DFT results

| Compound | Space group | Case | Method | Result |
|---|---|---|---|---|
| ReB2-type tungsten diboride | P6_3/mmc | (0001)-oriented surface | RPBE | E_ad of N using RPBE -2.04 eV; E_ad of O using RPBE -1.73 eV; DFT-RPBE ΔΔE_ads(N − O) -0.31 eV |
| ScFeSi | Pnma | (101)-oriented surface | RPBE | E_ad of N using RPBE -1.41 eV |
| ThRu2Si2 | I4/mmm | (001)-oriented surface | RPBE | E_ad of N using RPBE -0.61 eV |
| Co11Ni12B6 | Fm-3m | (111)-oriented surface | RPBE | E_ad of N using RPBE -0.10 eV; E_ad of O using RPBE -0.46 eV; DFT-RPBE ΔΔE_ads(N − O) 0.37 eV |